DFT results

Calculations on Hf2ZrN [Cmmm, No. 65] with optB88-vdW yield an energy of formation of -1.14 eV per atom.
Calculations on Ta2CuCo3Ni2 [Cmmm, No. 65] with DFT (PBEsol) yield an energy of formation of -0.26 eV per atom.
With PET-OMAD-S+D3(BJ) (machine-learned potential), we obtain for ordered MoS0.5Se1.5 [Pmm2, No. 25] an energy of formation of -0.79 eV per atom.
With HSE06 hybrid DFT, we obtain for WMo7 [Fm-3m] an energy of formation of 0.61 eV per atom.